Simulation summary

r2SCAN predicts that an O atom (bonded to 2 In and 1 Ga; 2.11 Å from the defect) at interstitial H (charge -1; as a hydroxyl; nearest metals Zn at 2.4 Å, Ga at 2.9 Å, In at 2.9 Å, In at 2.9 Å and In at 3.0 Å) in amorphous In-Ga-Zn oxide (In:Ga:Zn = 2:1:1) (remark: not checked against measurements; a learned potential made the glass; it may ionize in a larger cell; metals trap two of the electrons, and in HSE06 such forms are almost never as stable as charge +1; without the cell's charged background, about 0.2 eV higher per unit of positive charge; with the core hole its sign may differ) has an initial-state O 1s binding-energy shift (relative to its element's mean in the defect-free film) of -0.26 eV and an initial-state O 1s binding-energy shift (relative to the same atom without the defect) of 0.03 eV. r2SCAN gives an O atom (neighbours Ga at 1.82 Å (which has 4 O), Ga at 1.93 Å (5 O), In at 2.20 Å (5 O)) in amorphous indium gallium oxide with an atomic In:Ga ratio of 1:1 (pristine structure from quench run 2) (remark: not checked against measurements; a learned potential made the glass) an initial-state O 1s binding-energy shift (relative to its element's mean in the defect-free film) of -0.16 eV. r2SCAN predicts that an O atom (bonded to 1 In, 1 Ga and 1 Zn; 2.85 Å from the defect) at interstitial H (charge -1; as H on metal; nearest metals Zn at 1.6 Å, In at 2.1 Å, Zn at 2.1 Å, Ga at 3.0 Å and In at 3.2 Å) in low-density non-crystalline InGaZnO4 (mass density 4.75 g/cm³) (remark: not checked against measurements; a learned potential made the glass; usually not the lowest form at this charge; without the cell's charged background, about 0.2 eV higher per unit of positive charge; with the core hole its sign may differ) has an initial-state O 1s binding-energy shift (relative to its element's mean in the defect-free film) of 0.04 eV and an initial-state O 1s binding-energy shift (relative to the same atom without the defect) of -0.17 eV. r2SCAN predicts that an O atom (bonded to 3 Ga; 3.87 Å from the defect) at interstitial H (charge -1; as H on metal; nearest metals Ga at 1.6 Å, Ga at 1.7 Å, Ga at 2.9 Å, Ga at 3.1 Å and Ga at 3.2 Å) in amorphous oxide with a metal composition of In:Ga:Zn = 1:4:1 (remark: not checked against measurements; a learned potential made the glass; usually not the lowest form at this charge; without the cell's charged background, about 0.2 eV higher per unit of positive charge; with the core hole its sign may differ) has an initial-state O 1s binding-energy shift (relative to its element's mean in the defect-free film) of -0.22 eV and an initial-state O 1s binding-energy shift (relative to the same atom without the defect) of 0.00 eV. r2SCAN predicts that an O atom (bonded to 2 In and 2 Ga; 3.30 Å from the defect) at interstitial H (charge -1; as a hydroxyl; nearest metals In at 2.4 Å, In at 2.6 Å, In at 2.6 Å, Ga at 2.7 Å and In at 3.0 Å) in amorphous oxide with a metal composition of In:Ga:Zn = 5:1:3 (remark: not checked against measurements; a learned potential made the glass; the structure isn't a minimum in HSE06; it may ionize in a larger cell; metals trap two of the electrons, and in HSE06 such forms are almost never as stable as charge +1; without the cell's charged background, about 0.2 eV higher per unit of positive charge; with the core hole its sign may differ) has an initial-state O 1s binding-energy shift (relative to its element's mean in the defect-free film) of 0.39 eV and an initial-state O 1s binding-energy shift (relative to the same atom without the defect) of 0.07 eV. r2SCAN predicts that an O atom (bonded to 2 Ga and 2 Zn; 3.94 Å from the defect) at interstitial H (charge -1; as H on metal; nearest metals Ga at 1.6 Å, Ga at 2.1 Å, Ga at 2.9 Å, Zn at 3.1 Å and Zn at 3.2 Å) in amorphous gallium zinc oxide with an atomic Ga:Zn ratio of 2:1 (remark: not checked against measurements; a learned potential made the glass; usually not the lowest form at this charge; includes a lasting rearrangement of the glass; without the cell's charged background, about 0.2 eV higher per unit of positive charge; with the core hole its sign may differ) has an initial-state O 1s binding-energy shift (relative to its element's mean in the defect-free film) of -0.08 eV and an initial-state O 1s binding-energy shift (relative to the same atom without the defect) of 0.06 eV. r2SCAN predicts that an O atom (bonded to 1 In, 1 Ga and 1 Zn; 2.89 Å from the defect) at interstitial H (charge +1; as a hydroxyl; nearest metals Zn at 2.5 Å, In at 2.5 Å, Ga at 2.5 Å, Zn at 2.6 Å and In at 2.7 Å) in amorphous oxide with a metal composition of In:Ga:Zn = 1:3:2 (remark: not checked against measurements; a learned potential made the glass; without the cell's charged background, about 0.2 eV higher per unit of positive charge; with the core hole its sign may differ) has an initial-state O 1s binding-energy shift (relative to its element's mean in the defect-free film) of -0.03 eV and an initial-state O 1s binding-energy shift (relative to the same atom without the defect) of 0.03 eV. r2SCAN gives an O atom (bonded to 3 Ga; 3.58 Å from the defect) at interstitial H (charge +1; as a hydroxyl; nearest metals Ga at 2.4 Å, Ga at 2.4 Å, Ga at 2.9 Å, Ga at 3.1 Å and Ga at 3.7 Å) in amorphous Ga-Zn oxide (Ga:Zn = 1:1) (remark: not checked against measurements; a learned potential made the glass; without the cell's charged background, about 0.2 eV higher per unit of positive charge; with the core hole its sign may differ) an initial-state O 1s binding-energy shift (relative to its element's mean in the defect-free film) of 0.33 eV and an initial-state O 1s binding-energy shift (relative to the same atom without the defect) of 0.08 eV. r2SCAN gives an O atom (bonded to 2 In and 2 Ga; 2.51 Å from the defect) at an O vacancy (charge 0; the missing O was bonded to 1 In and 2 Ga; nearest metals Ga at 1.6 Å, Ga at 1.7 Å, In at 2.2 Å, In at 3.3 Å and Ga at 3.5 Å) in amorphous indium gallium oxide with an atomic In:Ga ratio of 1:2 (remark: not checked against measurements; a learned potential made the glass; with the core hole its sign may differ) an initial-state O 1s binding-energy shift (relative to its element's mean in the defect-free film) of 0.20 eV and an initial-state O 1s binding-energy shift (relative to the same atom without the defect) of 0.18 eV. r2SCAN predicts that an O atom (bonded to 1 In, 1 Ga and 1 Zn; 3.73 Å from the defect) at an O vacancy (charge 0; the missing O was bonded to 2 In and 2 Zn; nearest metals In at 2.1 Å, Zn at 2.1 Å, Zn at 2.6 Å, In at 3.2 Å and In at 3.5 Å) in amorphous In-Ga-Zn oxide (In:Ga:Zn = 4:2:3) (remark: not checked against measurements; a learned potential made the glass; it may ionize in a larger cell; includes a lasting rearrangement of the glass; with the core hole its sign may differ) has an initial-state O 1s binding-energy shift (relative to its element's mean in the defect-free film) of -0.09 eV and an initial-state O 1s binding-energy shift (relative to the same atom without the defect) of 0.40 eV. r2SCAN gives an O atom (bonded to 1 Ga and 3 Zn; 2.48 Å from the defect) at an O vacancy (charge +2; the missing O was bonded to 2 In and 1 Ga; nearest metals In at 2.2 Å, Ga at 2.5 Å, Zn at 3.2 Å, Zn at 3.3 Å and In at 3.3 Å) in amorphous oxide with a metal composition of In:Ga:Zn = 5:1:6 (remark: not checked against measurements; a learned potential made the glass; includes a lasting rearrangement of the glass; without the cell's charged background, about 0.2 eV higher per unit of positive charge; with the core hole its sign may differ) an initial-state O 1s binding-energy shift (relative to its element's mean in the defect-free film) of 0.12 eV and an initial-state O 1s binding-energy shift (relative to the same atom without the defect) of -0.16 eV. r2SCAN gives an O atom (bonded to 2 In and 1 Zn; to 2 In, 1 Ga and 1 Zn without the defect; 2.34 Å from the defect) at an O vacancy holding one H (charge -1; as H on metal; the missing O was bonded to 3 In and 1 Zn; nearest metals Zn at 1.7 Å, In at 2.1 Å, In at 2.4 Å, In at 2.5 Å and In at 3.5 Å) in amorphous oxide with a metal composition of In:Ga:Zn = 3:1:2 (remark: not checked against measurements; a learned potential made the glass; it may ionize in a larger cell; metals trap two of the electrons, and in HSE06 such forms are almost never as stable as charge +1; without the cell's charged background, about 0.2 eV higher per unit of positive charge; with the core hole its sign may differ) an initial-state O 1s binding-energy shift (relative to its element's mean in the defect-free film) of -0.20 eV and an initial-state O 1s binding-energy shift (relative to the same atom without the defect) of -0.17 eV. r2SCAN gives an O atom (bonded to 1 In, 1 Ga and 1 Zn; 3.26 Å from the defect) at an O vacancy holding one H (charge +1; as H on metal; the missing O was bonded to 2 In, 1 Ga and 1 Zn; nearest metals Zn at 1.9 Å, In at 2.2 Å, Ga at 2.4 Å, In at 2.6 Å and Zn at 3.1 Å) in amorphous In-Ga-Zn oxide (In:Ga:Zn = 2:1:2) (remark: not checked against measurements; a learned potential made the glass; without the cell's charged background, about 0.2 eV higher per unit of positive charge; with the core hole its sign may differ) an initial-state O 1s binding-energy shift (relative to its element's mean in the defect-free film) of 0.09 eV and an initial-state O 1s binding-energy shift (relative to the same atom without the defect) of 0.06 eV. r2SCAN predicts that an O atom (bonded to 2 In and 2 Zn; 3.08 Å from the defect) at an O vacancy holding one H (charge -1; as H on metal; the missing O was bonded to 1 In and 3 Zn; nearest metals Zn at 1.6 Å, Zn at 1.8 Å, In at 2.0 Å, Zn at 2.1 Å and Zn at 3.5 Å) in amorphous oxide with a metal composition of In:Ga:Zn = 1:1:4 (remark: not checked against measurements; a learned potential made the glass; it may ionize in a larger cell; metals trap two of the electrons, and in HSE06 such forms are almost never as stable as charge +1; without the cell's charged background, about 0.2 eV higher per unit of positive charge; with the core hole its sign may differ) has an initial-state O 1s binding-energy shift (relative to its element's mean in the defect-free film) of 0.29 eV and an initial-state O 1s binding-energy shift (relative to the same atom without the defect) of 0.05 eV. r2SCAN gives an O atom (bonded to 3 In; 3.11 Å from the defect) at interstitial H (charge +1; as a hydroxyl; nearest metals In at 2.7 Å, In at 2.8 Å, In at 3.1 Å, In at 3.2 Å and In at 3.2 Å) in In2O3 with an amorphous structure (remark: not checked against measurements; a learned potential made the glass; includes a lasting rearrangement of the glass; without the cell's charged background, about 0.2 eV higher per unit of positive charge; with the core hole its sign may differ) an initial-state O 1s binding-energy shift (relative to its element's mean in the defect-free film) of -0.30 eV and an initial-state O 1s binding-energy shift (relative to the same atom without the defect) of -0.09 eV. r2SCAN predicts that an O atom (of a hydroxyl; neighbours In at 2.16 Å (which has 6 O), Zn at 2.21 Å (5 O), In at 2.40 Å (5 O); H at 1.002 Å; 1.0 Å from the defect) at interstitial H (charge -1; as a hydroxyl; nearest metals In at 2.6 Å, In at 2.6 Å, Zn at 2.7 Å, In at 2.8 Å and In at 2.8 Å) in amorphous In-Ga-Zn oxide (In:Ga:Zn = 4:1:1) (remark: not checked against measurements; a learned potential made the glass; metals trap two of the electrons, and in HSE06 such forms are almost never as stable as charge +1; without the cell's charged background, about 0.2 eV higher per unit of positive charge; with the core hole its sign may differ) has an initial-state O 1s binding-energy shift (relative to its element's mean in the defect-free film) of 0.11 eV and an initial-state O 1s binding-energy shift (relative to the same atom without the defect) of 0.13 eV. r2SCAN gives an O atom (bonded to 3 In; 3.40 Å from the defect) at interstitial H (charge +1; as a hydroxyl; nearest metals Zn at 2.3 Å, In at 2.6 Å, In at 2.7 Å, In at 2.8 Å and In at 2.8 Å) in amorphous indium zinc oxide with an atomic In:Zn ratio of 2:1 (remark: not checked against measurements; a learned potential made the glass; without the cell's charged background, about 0.2 eV higher per unit of positive charge; with the core hole its sign may differ) an initial-state O 1s binding-energy shift (relative to its element's mean in the defect-free film) of -0.44 eV and an initial-state O 1s binding-energy shift (relative to the same atom without the defect) of -0.01 eV. r2SCAN predicts that an O atom (bonded to 3 In and 1 Zn; 2.86 Å from the defect) at an O vacancy (charge +2; the missing O was bonded to 2 In and 1 Zn; nearest metals In at 2.1 Å, Zn at 2.2 Å, In at 2.3 Å, Zn at 2.9 Å and In at 2.9 Å) in amorphous indium zinc oxide with an atomic In:Zn ratio of 1:1 (remark: not checked against measurements; a learned potential made the glass; without the cell's charged background, about 0.2 eV higher per unit of positive charge; with the core hole its sign may differ) has an initial-state O 1s binding-energy shift (relative to its element's mean in the defect-free film) of 0.27 eV and an initial-state O 1s binding-energy shift (relative to the same atom without the defect) of 0.20 eV. r2SCAN gives an O atom (bonded to 4 Ga; 3.88 Å from the defect) at an O vacancy holding one H (charge +1; as H on metal; the missing O was bonded to 3 Ga; nearest metals Ga at 1.9 Å, Ga at 2.1 Å, Ga at 2.3 Å, In at 3.0 Å and Ga at 3.4 Å) in amorphous In-Ga oxide (In:Ga = 1:5) (remark: not checked against measurements; a learned potential made the glass; without the cell's charged background, about 0.2 eV higher per unit of positive charge; with the core hole its sign may differ) an initial-state O 1s binding-energy shift (relative to its element's mean in the defect-free film) of 0.39 eV and an initial-state O 1s binding-energy shift (relative to the same atom without the defect) of 0.28 eV. r2SCAN predicts that an O atom (bonded to 1 In and 3 Zn; 2.96 Å from the defect) at interstitial H (charge -1; as a hydroxyl; nearest metals Ga at 2.4 Å, Zn at 2.5 Å, Zn at 2.5 Å, In at 2.6 Å and Ga at 2.8 Å) in amorphous In-Ga-Zn oxide (In:Ga:Zn = 1:2:1) (remark: not checked against measurements; a learned potential made the glass; metals trap two of the electrons, and in HSE06 such forms are almost never as stable as charge +1; without the cell's charged background, about 0.2 eV higher per unit of positive charge; with the core hole its sign may differ) has an initial-state O 1s binding-energy shift (relative to its element's mean in the defect-free film) of -0.07 eV and an initial-state O 1s binding-energy shift (relative to the same atom without the defect) of 0.05 eV. r2SCAN predicts that an O atom (neighbours Zn at 1.91 Å (which has 3 O), Zn at 2.01 Å (3 O), In at 2.18 Å (5 O), In at 2.26 Å (5 O); 2.08 Å from the defect) at an O vacancy holding one H (charge -1; as H on metal; the missing O was bonded to 1 In and 3 Zn; nearest metals Zn at 1.8 Å, Zn at 2.2 Å, In at 2.3 Å, Zn at 2.5 Å and Zn at 3.1 Å) in amorphous indium zinc oxide with an atomic In:Zn ratio of 1:5 (remark: not checked against measurements; a learned potential made the glass; it may ionize in a larger cell; metals trap two of the electrons, and in HSE06 such forms are almost never as stable as charge +1; without the cell's charged background, about 0.2 eV higher per unit of positive charge; with the core hole its sign may differ) has an initial-state O 1s binding-energy shift (relative to its element's mean in the defect-free film) of 0.01 eV and an initial-state O 1s binding-energy shift (relative to the same atom without the defect) of 0.27 eV. r2SCAN predicts that an O atom (bonded to 3 Ga; 2.71 Å from the defect) at interstitial H (charge -1; as a hydroxyl; nearest metals Zn at 2.5 Å, Zn at 2.6 Å, Zn at 2.7 Å, Ga at 2.8 Å and Ga at 2.8 Å) in amorphous In-Ga-Zn oxide (In:Ga:Zn = 1:3:6) (remark: not checked against measurements; a learned potential made the glass; metals trap two of the electrons, and in HSE06 such forms are almost never as stable as charge +1; without the cell's charged background, about 0.2 eV higher per unit of positive charge; with the core hole its sign may differ) has an initial-state O 1s binding-energy shift (relative to its element's mean in the defect-free film) of 0.64 eV and an initial-state O 1s binding-energy shift (relative to the same atom without the defect) of -0.07 eV. r2SCAN predicts that an O atom (bonded to 4 Zn; 3.89 Å from the defect) at an O vacancy (charge 0; the missing O was bonded to 4 Zn; nearest metals Zn at 1.5 Å, Zn at 1.6 Å, Zn at 2.3 Å, Zn at 2.4 Å and Zn at 3.6 Å) in amorphous gallium zinc oxide with an atomic Ga:Zn ratio of 1:5 (remark: not checked against measurements; a learned potential made the glass; with the core hole its sign may differ) has an initial-state O 1s binding-energy shift (relative to its element's mean in the defect-free film) of -0.52 eV and an initial-state O 1s binding-energy shift (relative to the same atom without the defect) of -0.16 eV. r2SCAN gives an O atom (bonded to 2 Ga; to 3 Ga without the defect; 1.92 Å from the defect) at interstitial H (charge +1; as a hydroxyl; nearest metals Ga at 2.4 Å, Ga at 2.5 Å, Ga at 2.7 Å, Ga at 3.1 Å and Ga at 3.3 Å) in Ga2O3 with an amorphous structure (remark: not checked against measurements; a learned potential made the glass; includes a lasting rearrangement of the glass; without the cell's charged background, about 0.2 eV higher per unit of positive charge; with the core hole its sign may differ) an initial-state O 1s binding-energy shift (relative to its element's mean in the defect-free film) of -0.74 eV and an initial-state O 1s binding-energy shift (relative to the same atom without the defect) of -1.08 eV.